Crystal; Space group; Case; Method; Remark; Result
Al3InP3As; Cm; (010) face, 9.9 Å thick layer; r2SCAN meta-GGA; -; ionization energy 5.8 eV
CeLi3Sb2; P-3m1; (10-10) face, 7.9 Å thick layer; r2SCAN meta-GGA; -; surface energy γ 0.9 J m⁻²
Cd2Hg6Se3STe4; Pm; -; TM; doubtful: it includes the strain energy of another functional's geometry; ΔE_mix vs. R3m Hg3CdSe2Te2 and R3m Hg3CdS2Te2 -2.743 meV atom⁻¹
dimagnesium silicate; P-3m1; manganese-on-magnesium substitution (site 1 of 2), 1/12 substitution; AM05+U; -; "total spin moment ms of the cell 5 μ_B; maximum local spin moment 4.681 μ_B"
CaMg2S3; Immm; (010) surface, 13.5 Å film; DFT-LDA; doubtful: it includes the strain energy of another functional's geometry; surface energy γ 0.5 J m⁻²
Zn2Cd2S3Te; R3m; iodine-on-tellurium substitution, 1/4 substitution; r2SCAN meta-GGA; -; substitutional energy 0.6 eV
ZnCoRhMn; F-43m; -; GAM; -; "electronic DOS in a window of about ±0.2 eV centered on the Fermi energy 1.083 states/eV per atom; ⟨vF⟩ 1.990 10⁵ m/s; electron spin polarization in an energy window around EF -54.50 %; maximum local spin moment 3.464 μ_B"
nickel monoboride; Cmcm; oxygen-on-boron substitution, dopant: O, 12.5%; HISS; -; electronic DOS in a window of about ±0.4 eV centered on the Fermi energy 0.186 states/eV per atom
full-Heusler GaCo2Fe; -; scandium-on-iron substitution, 1/8 substitution; r2SCAN meta-GGA; doubtful: it includes the strain energy of another functional's geometry; substitutional energy 0.0 eV
YSi2; -; (110) film, about 8 Å thick, with La for the outermost Y; DFT (PBEsol); -; E_vac − EF 3.4 eV
Ru7NiV2Si6; Fmm2; -; DFT (PBEsol); -; "calculated density 8.705 g/cc; average nearest-neighbour interatomic distance 2.433 angstrom; a 8.182 angstrom; unit-cell parameter b 8.204 angstrom; c 11.78 angstrom; average nearest-neighbor distance around Ru (CN = 14) 2.695 angstrom"
Sn2AlPd6; P-62m; -; HSE12s; -; electronic DOS in a window of about ±0.4 eV centered on the Fermi energy 0.256 states/eV per atom
sulfuric anhydride; P2_1/c; antimony-on-sulfur substitution, dopant: Sb, 12.5%; DFT-LDA; -; "total spin moment ms of the cell 1 μ_B; maximum local spin moment 0.516 μ_B"
Ti4Cu3Al; P4mm; -; r2SCAN+D3(BJ)-ATM; -; electronic DOS in a window of about ±0.4 eV centered on the Fermi energy 0.502 states/eV per atom
ordered Mg0.125Zn0.875O; C2; neutral vacant zinc site (site 1 of 4), supercell of 32 atoms; DD-PBE0; doubtful: the result may owe much to the strain of another method's geometry; "calculated largest Eg near the Fermi energy 1.759 eV; calculated HOMO-LUMO gap 0.903 eV"
NbCoSi; P4/nmm; (001) surface, 6.2 Å film; HSE06 hybrid DFT; -; E_vac − EF 3.4 eV